Calculated properties

formula & system & theory & remark & ΔE_TS (vs. separated reactants) [eV] & barrier height measured from the adsorbed state [eV] & reaction energy with the products still adsorbed, referenced to the separated reactants [eV] & reaction energy between isolated reactants and isolated products [eV] \\
\hline
bare W(110) & reaction [C6H5N]H* + SiH(NMe2)3 → [C6H5N]SiH(NMe2)2* + HNMe2 (SiH(NMe2)3 = tris(dimethylamino)silane) at a full inhibitor layer of aniline (bound by aniline → C6H6N* + ½ H2; 2.7 per nm²), 1.48 nm² cell & rev-vdW-DF2//r²SCAN+rVV10 & not checked against measurements & 1.25 & 1.98 & -0.07 & 0.26 \\